Formula	Space group	Theory	Result
titanium molybdenum carbide TiMo₂C	I4/mmm, #139	GGA-PBE	net moment 0.00 μB/atom
Cu-Tl-In-Ga compound CuTlInGa₃	P4/nmm, #129	isotropic Eliashberg theory in PBEsol	superconducting temperature by isotropic Eliashberg theory 2.2 K